DFT results

crystal  system  method  remark  result
O vacancy with added H near the Si₄O₅N₂/Si(001) interface  at a depth of 4.7 Å in amorphous Si₄O₅N₂ from interface 1  HSE  one site in one model; not checked against measurements  E(products) − E(reactants) for passivation by atom exchange with molecular H₂, with εF at silicon midgap -0.80 eV
V_Si + 3H complex near the amorphous SiO₂/amorphous InGaZnO₄ interface  at a depth of 1.8 Å in amorphous SiO₂ from interface 1  r²SCAN  one site in one model; includes a wider rearrangement of the stack; an unsure charge correction; not checked against measurements  DFT reaction energy of passivation against H₂ molecules, EF at mid-gap in amorphous InGaZnO₄ (negative values exothermic) -6.35 eV